DFT results

Task: estimate the DFT (PBE) result for the (10-10) surface of RhB in P63/mmc (8.7 Å film) (remark: doubtful: it includes the strain energy of another functional's geometry).
Answer: surface formation energy 2.36 J/m2

Q: What does PET-OMAD-S+D3(BJ) (machine-learned potential) give for a (010) slab of monoclinic NaHS in P2$_{1}$/m (9.0-Å-thick slab)?
A: The surface formation energy is 0.49 J/m2.

Q: What does DFT (PBEsol) give for the (100) surface of Mg5ZnO6 in C2/m (6.4 Å film) (remark: doubtful: it includes the strain energy of another functional's geometry)?
A: The surface formation energy is 1.07 J/m2.

Task: estimate the DFT (PBEsol) result for a (10$\bar{1}$0) slab of NiAs-type AuSn (15.0-Å-thick slab).
Answer: surface formation energy 0.69 J/m2

Q: What does DFT (LDA) give for a (001) slab of alpha-cristobalite SiO$_{2}$ in P4$_{1}$2$_{1}$2 (7.0-Å-thick slab) (remark: doubtful: it includes the strain energy of another functional's geometry)?
A: The surface formation energy is 2.29 J/m2.
As measured, SiO2 (phase not stated) has a mean surface energy of 0.307 J/m² (silica).

Q: What does PET-OMAD-S (machine-learned potential) give for a (11$\bar{2}$0) slab of trigonal AgInSn in P3m1 (3.5-Å-thick slab)?
A: The surface formation energy is 0.62 J/m2.

Q: What does DFT (PBEsol) give for a (10$\bar{1}$0) slab of rhombohedral ordered Mg$_{0.5}$Zn$_{0.5}$O in R$\bar{3}$m (5.2-Å-thick slab)?
A: The surface formation energy is 1.78 J/m2.

Q: What does DFT (PBEsol) give for the (001) surface of In in I4/mmm (6.9 Å film) (remark: doubtful: it includes the strain energy of another functional's geometry)?
A: The surface formation energy is 0.52 J/m2.
When In (I4/mmm) is measured, the mean surface energy is 0.674 J/m² (high temperature, near melting point).

Q: What does DFT (PBE) give for a (110) slab of tetragonal Sc$_{3}$Y$_{2}$N$_{5}$ in I4/mmm (7.1-Å-thick slab)?
A: The surface formation energy is 0.96 J/m2.

Task: estimate the AM05 result for a (11$\bar{2}$0) slab of rhombohedral ordered Ga$_{0.5}$Al$_{0.5}$As$_{0.5}$Sb$_{0.5}$ in R3m (6.4-Å-thick slab) (remark: doubtful: it includes the strain energy of another functional's geometry).
Answer: surface formation energy 0.59 J/m2

Q: What does DFT (PBE) give for a (001) slab of orthorhombic MoGeSi in Cmcm (9.3-Å-thick slab)?
A: The surface formation energy is 1.84 J/m2.

Task: estimate the MACE-MPA-0 (machine-learned potential) result for the (110) surface of CrNbO4 in I41md (7.0 Å film).
Answer: surface formation energy 1.09 J/m2

Q: What does DFT (PBE) give for the (100) surface of Ba2CuO3 in Immm (7.6 Å film) (remark: doubtful: it includes the strain energy of another functional's geometry)?
A: The surface formation energy is 0.87 J/m2.

Task: estimate the PET-OMat-S (machine-learned potential) result for the (100) surface of SrBr2 in Pnma (11.5 Å film).
Answer: surface formation energy 0.09 J/m2

Q: What does PW91 give for a (11$\bar{2}$0) slab of trigonal Pb$_{2}$SnSSe$_{2}$ in P3m1 (8.6-Å-thick slab) (remark: doubtful: it includes the strain energy of another functional's geometry)?
A: The surface formation energy is 0.21 J/m2.

Q: What does MEAM (force field) give for a (11$\bar{2}$0) slab of hcp Ir (8.3-Å-thick slab)?
A: The surface formation energy is 2.97 J/m2.